Formula & System & Functional & Remark & Indium-115 isotropic HFC constant [MHz] & Axial component of the ¹¹⁵In hyperfine tensor, (A∥ − a_iso)/2 [MHz] \\
\hline
c-In₂O₃ & In-site Zn neighboring In-site Si, charge +1, spin 1/2, on the In site with 6 O at a mean 2.19 Å and the In site with 6 O at a mean 2.19 Å, about C1 symmetry, nucleus: In with 6 O at 2.14 to 2.41 Å, 2.19 Å from the atom with the most spin & PBEsol on HSE06 geometries & a lower, rearranged state exists; the isotropic part lacks core polarization & -79.8 & 1.18 \\